low-density amorphous InGaZnO4 (5.24 g/cm³), O atom (bonded to 1 In, 1 Ga and 1 Zn; 2.97 Å from the defect) at an O vacancy holding one H (charge +1; as H on metal; the missing O was bonded to 1 In and 2 Zn; nearest metals In at 1.9 Å, Zn at 2.2 Å, Zn at 2.3 Å, Zn at 3.3 Å and In at 4.1 Å) by r2SCAN meta-GGA (remark: not checked against measurements; a learned potential made the glass; includes a lasting rearrangement of the glass; without the cell's charged background, about 0.2 eV higher per unit of positive charge; with the core hole its sign may differ) => initial-state O 1s binding-energy shift (relative to its element's mean in the defect-free film) -0.17 eV, initial-state O 1s binding-energy shift (relative to the same atom without the defect) 0.00 eV